a-(SiO₂)₀.₅₄(CaO)₀.₂₅(GeO₂)₀.₁₄(ZnO)₀.₀₇ by r2SCAN with HSE06's shift (remark: a learned potential made the glass) → computed Tauc gap 5.37 eV, refractive index at 633 nm 1.621
a-HfO₂–TiO₂–TeO₂ (15 mol% HfO₂, 9 mol% TiO₂, 76 mol% TeO₂) by r2SCAN with HSE06's shift (remark: a learned potential made the glass) → computed Tauc gap 3.46 eV, refractive index at 633 nm 2.203
a-(HfO₂)₀.₄₈₈(La₂O₃)₀.₂₂(ZrO₂)₀.₂₉₃ by r2SCAN with HSE06's shift (remark: a learned potential made the glass) → computed Tauc gap 5.40 eV, refractive index at 633 nm 2.069
a-(In₂O₃)₀.₆(SiO₂)₀.₃₀₄(SnO₂)₀.₀₉₆ by r2SCAN with HSE06's shift (remark: a learned potential made the glass) → computed Tauc gap 2.44 eV, refractive index at 633 nm 2.016
a-Ge₃₉As₂₂Se₃₉ (at.%) by r2SCAN with HSE06's shift (remark: a learned potential made the glass; this method failed a lab check: Tauc gap, between like materials) → computed Tauc gap 0.880 eV
a-Zr₀.₇₇Al₀.₂₃O₁.₃₉N₀.₃₃ by r2SCAN with HSE06's shift (remark: a learned potential made the glass) → computed Tauc gap 3.91 eV, refractive index at 633 nm 2.266
a-(SiO₂)₀.₄₃₂(SrO)₀.₄₃₂(B₂O₃)₀.₁₃₆ by r2SCAN with HSE06's shift (remark: a learned potential made the glass) → computed Tauc gap 6.13 eV, refractive index at 633 nm 1.603
amorphous Ge25Se46S29 by r2SCAN with HSE06's shift (remark: a learned potential made the glass; this method failed a lab check: Tauc gap, between like materials) → computed Tauc gap 1.92 eV